Simulation summary

Calculations on InPO4 (Pmn21) with r2SCAN yield a net magnetization of 0.0 μ_B/atom. Calculations on SrCu₁₅ZnGa₁₅Te₃₂ (P1, No. 1) with HSEsol yield a net magnetization of 0.0 μ_B/atom. Calculations on K₂PdS (Cmcm, No. 63) with HSE06 yield a net magnetization of 0.0 μ_B/atom. Calculations on NaTl₄In₅Se₁₀ (I4/mcm, No. 140) with r2SCAN+rVV10 yield a net magnetization of 0.0 μ_B/atom. Calculations on Cs₃TaO₄ (Pnma, No. 62) with r2SCAN yield a net magnetization of 0.0 μ_B/atom. With r2SCAN, we obtain for Pd₅Cu₂Ga (P4/mmm, No. 123) a net magnetization of 0.0 μ_B/atom. Calculations on SrCa₂Sn₂O₇ (Cmc2₁, No. 36) with r2SCAN+rVV10 yield a net magnetization of 0.0 μ_B/atom. Calculations on Mg₂CoGa (P6₃/mmc, No. 194) with r2SCAN+rVV10 yield a net magnetization of 0.0 μ_B/atom. With r2SCAN, we obtain for Sr₂LaTe₃ (I4/mmm, No. 139) a net magnetization of 0.0 μ_B/atom. With r2SCAN+rVV10, we obtain for ordered Mg₀.₅Hg₀.₅Se (Pmn2₁, No. 31) a net magnetization of 0.0 μ_B/atom. With r2SCAN+U+rVV10, we obtain for Ca₇CuW₈O₃₂ (P4̄, No. 81) (remark: the magnetic order is undecided) a net magnetization of 0.0 μ_B/atom. Calculations on NaScSnN₂ (P6₃mc, No. 186) with r2SCAN+rVV10 yield a net magnetization of 0.0 μ_B/atom. Calculations on Bi₄NbO₇Cl₃ (Pc, No. 7) with r2SCAN+rVV10 yield a net magnetization of 0.0 μ_B/atom. Calculations on Ba₄Nb₁₄O₂₃ (Cmmm, No. 65) with r2SCAN yield a net magnetization of 0.0 μ_B/atom. Calculations on Nb₂TeSe₃I₄ (Pc, No. 7) with r2SCAN+rVV10 yield a net magnetization of 0.0 μ_B/atom. With r2SCAN, we obtain for ScVC (C2/m) a net magnetization of 0.0 μ_B/atom. Calculations on Sr₁₀La₂Cu₃O₆N₆ (Immm, No. 71) with r2SCAN (remark: the magnetic order is undecided) yield a net magnetization of 0.0 μ_B/atom. Calculations on sodium bismuthate (R3c, No. 161) with r2SCANh yield a net magnetization of 0.0 μ_B/atom. Calculations on pyrochlore bismuth zirconate with HSEsol yield a net magnetization of 0.0 μ_B/atom. Calculations on AgMgBeAlTe₄ (I4̄, No. 82) with r2SCAN+rVV10 yield a net magnetization of 0.0 μ_B/atom. Calculations on Ta2NbSb5O16 (P-1) with r2SCAN yield a net magnetization of 0.0 μ_B/atom. Calculations on HgUO₄ (R3̄m, No. 166) with r2SCAN yield a net magnetization of 0.0 μ_B/atom. With r2SCAN, we obtain for Mg₂Zr₃N₅ (Cmmm, No. 65) a net magnetization of 0.0 μ_B/atom. With r2SCAN+rVV10, we obtain for Ca₁₆Si₃Sb₂Te₇ (Pm, No. 6) a net magnetization of 0.0 μ_B/atom.